First-principles data

Task: estimate the PBEsol+D3(BJ) result for GaAlAsSb (space group P3m1) (at 1 GPa).
Answer: calculated minimum direct energy gap 0.407 eV

Q: What does PBE give for orthorhombic Na₂La₂O₃Se (space group Imm2)?
A: The calculated minimum direct energy gap is 2.402 eV.